{"formula": "N2 Se2 Sr5", "sg": "C2/m", "case": "+3% isotropic strain within the (001) plane", "xc": "DFT-PBEsol", "harmonic mean of the directional hole effective masses [m₀]": 1.443, "strain energy per atom [meV/atom]": 13.80, "average in-plane stress (tensile positive) [GPa]": 2.826}
{"formula": "ordered PbSe₀.₈Te₀.₂", "sg": "P6₃/mmc", "xc": "DFT-r2SCAN", "harmonic mean of the directional hole effective masses [m₀]": 0.353}